Computed values

Q: What does DFT-PBEsol give for InGaCrAlO6 (R3) (spins 120° spiral)?
A: The maximum local spin moment is 2.318 μB and the relative energy (ferromagnetic start = 0) is -2.410 meV per Cr atom.

Q: What does PBEsol+SOC give for C₇H₇Cl₂CuN₇ (P1̄, #2) (at p = 1.5 GPa)?
A: The maximum local spin moment is 0.506 μB and the largest magnitude of the atomic orbital moment μL is 0.068 μB.